formula	functional	remark	Γ_hop per path in the easiest direction at 25 °C [s⁻¹]	Γ_hop per path in the easiest direction at 100 °C [s⁻¹]	Γ_hop per path in the easiest direction at 250 °C [s⁻¹]	Γ_hop per path in the easiest direction at 400 °C [s⁻¹]
Pb monomer on Rh(110)	transition-state theory on PBEsol	the same calculation in r2SCAN+rVV10 missed its lab check on barriers	620000	1.1e+07	3e+08	1.9e+09
single W adatom on a coherently strained Ir bilayer on a substrate of Ru(0001)	transition-state theory on PBEsol with r²SCAN+rVV10's prefactor	not checked against measurements; the added element's arrangement is assumed	4.5	1100	560000	1.8e+07